- Fe on Ir(111) in pseudomorphic registry: DFT (PBEsol) (remark: the same calculation in r2SCAN+rVV10 missed its lab check on wetting; a layer relaxed to another structure in this method) energy per atom to add monolayer 2 from the unstrained bulk metal 0.12 eV, energy per atom to add monolayer 3 from the unstrained bulk metal 0.27 eV
- pseudomorphic V on Al(100): rev-vdW-DF2 (remark: the same calculation in r2SCAN+rVV10 missed its lab check on wetting; a layer relaxed to another structure in this method) energy per atom to add monolayer 2 from the unstrained bulk metal -0.16 eV, energy per atom to add monolayer 3 from the unstrained bulk metal -0.01 eV
- pseudomorphic Co on Pd(110): RPBE (remark: the same calculation in r2SCAN+rVV10 missed its lab check on wetting; the slab's magnetism may be an artefact) energy per atom to add monolayer 2 from the unstrained bulk metal 0.57 eV, energy per atom to bury the first monolayer under the substrate's top layer -0.17 eV
- Fe on Rh(111) in pseudomorphic registry: DFT (PBEsol) (remark: the same calculation in r2SCAN+rVV10 missed its lab check on wetting; a layer relaxed to another structure in this method) energy per atom to add monolayer 2 from the unstrained bulk metal 0.12 eV, energy per atom to add monolayer 3 from the unstrained bulk metal 0.22 eV
- V on Au(100) in pseudomorphic registry: RPBE (remark: the same calculation in r2SCAN+rVV10 missed its lab check on wetting; a layer relaxed to another structure in this method) energy per atom to add monolayer 2 from the unstrained bulk metal -0.09 eV, energy per atom to add monolayer 3 from the unstrained bulk metal -0.22 eV
- Os on Ag(110) in pseudomorphic registry: RPBE (remark: the same calculation in r2SCAN+rVV10 missed its lab check on wetting; a layer relaxed to another structure in this method) energy per atom to add monolayer 2 from the unstrained bulk metal -0.33 eV
- Pt on Au(110) in pseudomorphic registry: rev-vdW-DF2 (remark: the same calculation in r2SCAN+rVV10 missed its lab check on wetting; two layers have merged into one denser, buckled layer) energy per atom to add monolayer 2 from the unstrained bulk metal 0.00 eV, energy per atom to add monolayer 3 from the unstrained bulk metal 0.16 eV
- pseudomorphic Au on Zn(0001): RPBE (remark: the same calculation in r2SCAN+rVV10 missed its lab check on wetting; a layer relaxed to another structure in this method) energy per atom to add monolayer 2 from the unstrained bulk metal 0.19 eV